DFT results

| Compound | Space group | Case | Method | Remark | Result |
|---|---|---|---|---|---|
| Rb4NiO4 | C2/m | - | vdW-DF | - | N(E) within ~0.2 eV of EF 0.908 states/eV per atom; spin polarization around the Fermi energy -99.02 %; maximum local spin moment 0.856 μ_B |
| trigonal Ta₂NbCN₂(112̄0) | No. 156 | 5.9 Å film | HSE06 | - | calculated band-gap energy 0.00 eV |
| rhombohedral Co₂NiCu | No. 160 | - | HSE12s | - | calculated band-gap energy 0.00 eV |
| Ag7HgAl4 | P1 | close pair | OFR2 | doubtful: it includes the strain energy of another functional's geometry | pair binding energy (negative = bound) 0.123 eV |
| monoclinic Y₃Sc₂InN₆ | No. 8 | nitrogen-site phosphorus (next to 2 In, 3 Sc and 1 Y), 1 in 12 | SevenNet-0+D3(BJ) (machine-learned potential) | - | substitution energy 1.78 eV |
| trigonal AuCu₅Sn₆ | No. 164 | tin-site antimony (site 2 of 3), 5.56% Sb | optB88-vdW | - | N(E) within ~0.4 eV of EF 0.369 states/eV per atom |
| rhombohedral Co₃AgCu₃(112̄0) | No. 160 | 3.8 Å film | LDA | doubtful: it includes the strain energy of another functional's geometry | surface energy γ 2.55 J m-2 |
| orthorhombic ordered Hf₀.₅Zr₀.₅Ge(0 1 0) | No. 26 | 16.0 Å film | PBEsol | - | work function 3.85 eV |
| monoclinic MgPb₃S₃Se(0 1 0) | No. 8 | 4.1 Å film | PBEsol | - | calculated Eg (direct) 2.198 eV |
| cubic V₃Al | No. 223 | aluminum-site molybdenum, 25% Mo | WC | - | N(E) within ~0.4 eV of EF 1.210 states/eV per atom; net spin magnetic moment per cell 0.004 μ_B; maximum local spin moment 0.000 μ_B |
| monoclinic ordered Mg₀.₅Cd₀.₅S₀.₅Se₀.₅ | No. 6 | neutral cadmium vacancy (next to 1 S and 3 Se), 32-atom cell | r2SCAN+rVV10 | - | calculated maximum gap around the Fermi energy 1.587 eV; calculated ε(lowest unoccupied) − ε(highest occupied) 1.587 eV |
| triclinic LiAgIn₄Se₆I₂ | No. 1 | - | PBEsol | - | mean nearest-neighbour (NN) distance of lithium for a coordination number of 4 2.582 angstrom |